compound & space group & case & theory & remark & result \\
\hline
substitutional Cu on an In site near the amorphous HfO2/amorphous In3GaZn2O8 interface & - & 0.6 Å into the amorphous In3GaZn2O8 from interface 2, at a site bonded to 6 O & HISS & one site in one model; shallow levels aren't counted; includes a wider rearrangement of the stack; a broken-symmetry spin state & stable charge with the Fermi level at the VBM of amorphous In3GaZn2O8 2 e; stable charge with the Fermi level at the CBM of amorphous In3GaZn2O8 -1 e \\
cubic Mo3Al & Pm-3n & vacancy-assisted Cr migration, on Mo's site, paired with a vacancy of Mo & optB86b-vdW on r²SCAN geometries & not checked against measurements & solute-vacancy binding energy (positive if they attract) 0.05 eV \\